Calculated properties

ordered Ga0.875Al0.125Se0.875S0.125 [No. 156], neutral antisite Ga on the Se sublattice (site 6 of 7), 48-atom host supercell
functional: r2SCAN+D3(BJ)
mean outward shift of the defect site's first shell of neighbours: 0.283 Å
largest shift of a host atom: 0.611 Å